Simulation summary

We ran PBEsol on CaY3Al8 in #160 (-1% biaxial strain in the (0001) plane) and found that its D(E) averaged from about 0.4 eV below to about 0.4 eV above EF is 0.542 states/eV per atom, its total energy per atom referenced to zero strain is 2.180 meV per atom and its mean in-plane stress (negative in compression) is -1.725 GPa.